First-principles data

* orthorhombic ScNiAl (space group Imma, orthorhombic): DFT (r2SCAN) D_calc 4.71 g/cm3, formation energy with respect to competing phases 17 meV/atom, energy of cohesion 4.71 eV per atom, D(EF) 0.54 per eV per atom
* tetragonal LiBaInAs₂ (space group I4̄m2, tetragonal): HSEsol calculated Eg (direct) 0.83 eV, D_calc 5.59 g/cm3, formation energy with respect to competing phases -49 meV/atom
* LaB3O6 (space group Cc): DFT (r2SCAN) B0 182 GPa
* rhombohedral Cs₃W₂Br₉ (space group R3m, rhombohedral): DFT (r2SCAN) net magnetic moment μ 0.0 μB/atom
* hexagonal La₂LuCl₉ (space group P6₃/m, hexagonal): hybrid DFT (HSE06) enthalpy of formation -2.5 eV per atom
* Ca2SiS4 (space group Fd-3m): r2SCANh enthalpy of formation -1.6 eV per atom
* monoclinic TlMnO₂ (space group C2/m, monoclinic): r2SCAN+U+rVV10 volume per atom 14 Å^3/atom
* Na2PdH2 (space group I4/mmm): DFT (r2SCAN) D_calc 3.63 g/cm3, formation energy with respect to competing phases -37 meV/atom, energy of cohesion 2.51 eV per atom, D(EF) 0.07 per eV per atom
* tetragonal K₃NaW₂Tc₂O₁₂ (space group I4̄m2, tetragonal): r2SCAN+rVV10 volume per atom 12 Å^3/atom
* orthorhombic MnPO₄ (space group Cmcm, orthorhombic): DFT (PBE) enthalpy of formation -1.9 eV per atom
* monoclinic Nd₂NiRuO₆ (space group P2₁/c, monoclinic): DFT (r2SCAN) (remark: 4f levels left out) calculated Eg (direct) 0.64 eV
* monoclinic MoS₂ (space group Pm, monoclinic): DFT (PBE) D_calc 4.54 g/cm3, formation energy with respect to competing phases 120 meV/atom, energy of cohesion 4.92 eV per atom, D(EF) 0.07 per eV per atom; vs expt.: MoS2 (C7 type, P63/mmc): density = 5 g/cm³ (single crystal, X-ray density); MoS2 (P63/mmc): cohesive energy = 5.13 eV per atom (heats of formation)
* tetragonal Hf₂OsCl₂ (space group I4/mmm, tetragonal), non-spin-polarized: r2SCAN+rVV10 calculated band gap 0.0 eV
* Cs2CoSiO5 (space group Aem2): DFT (r2SCAN) volume per atom 20 Å^3/atom
* hexagonal LiMn₂N₂ (space group P6₃/mmc, hexagonal): DFT (r2SCAN) net magnetic moment μ 0.0 μB/atom
* triclinic Hg₇O₆Cl₂ (space group P1̄, triclinic): DFT (r2SCAN) D_calc 9.03 g/cm3, formation energy with respect to competing phases 32 meV/atom, energy of cohesion 1.99 eV per atom
* cubic WF₃ (space group Pm3̄m, cubic): PBE0 volume per atom 17 Å^3/atom
* hexagonal ScNi₄B (space group P6/mmm, hexagonal): DFT (PBE) net magnetic moment μ 0.0 μB/atom
* rhombohedral Mg₃AlN₃ (space group R3m, rhombohedral): DFT (r2SCAN) D_calc 2.85 g/cm3, formation energy with respect to competing phases 71 meV/atom, energy of cohesion 4.35 eV per atom; vs expt.: Mg3AlN3 (hexagonal): density = 2.8 g/cm³
* tetragonal LaPdSi (space group I4₁md, tetragonal): DFT (r2SCAN) calculated band gap 0.0 eV
* monoclinic Ag₂PS₃ (space group C2/m, monoclinic): r2SCAN+D4 D_calc 4.59 g/cm3, formation energy with respect to competing phases 32 meV/atom
* monoclinic LiAgPdI₆ (space group C2, monoclinic): r2SCAN+rVV10 enthalpy of formation -0.4 eV per atom
* orthorhombic BaSrSnS₄ (space group Ama2, orthorhombic): DFT (PBE) volume per atom 30 Å^3/atom
* rhombohedral Lu₉Al₇O₂₄ (space group R3̄c, rhombohedral): hybrid DFT (HSE06) net magnetic moment μ 0.0 μB/atom